formula; symmetry; system; theory; remark; result
Cs2YbCl4; I4/mmm; -; r2SCAN+SOC; doubtful: it includes the strain energy of another functional's geometry; E_f -2.46 eV atom⁻¹
Mg1 S6 V2; C2/m; +3% (001) biaxial strain; DFT-r2SCAN; -; volume per atom 23.9 Å³/atom
C1 N2 V1 W2; C2; P = 10 GPa; DFT-PBEsol; -; density of electronic states g(E) within roughly 0.2 eV on either side of the Fermi level 0.334 states/eV per atom
N3 Ta1 Zr2; Immm; -; DFT (LDA); -; computed Eg 0.00 eV
beta-strontium cyanamide; -; -; DFT-PBEsol; -; "single-crystal elastic constant C33 147.7 GPa; single-crystal elastic constant C44 5.76 GPa; νH 0.389"
Ca1 O2 Tl2; R-3m; -; rev-vdW-DF2; -; volume per atom 19.3 Å³/atom
Cu1 In1 Sn1; Ima2; -; DFT-PBEsol; -; volume per atom 19.6 Å³/atom
La3 O1 Y1; Pm-3m; -; DFT (LDA); -; volume per atom 26.3 Å³/atom
Bi2 Ca1 O6 Zr1; R3; P = 6 GPa; revM11; -; computed Eg 9.21 eV
Li1 Na5 O6; R32; -; DFT-r2SCAN; -; volume per atom 12.0 Å³/atom
Al2 Cu1 Se4; I-42m; -; rMS-RPBEl; -; volume per atom 24.2 Å³/atom
S1 Ti3; R-3c; -; SevenNet-0 (machine-learned potential); doubtful: it relaxed to a cell whose proportions differ from the given one's by over 8%; lowest Γ-point phonon frequency excluding acoustic modes (imaginary reported as negative) 71.72 cm^-1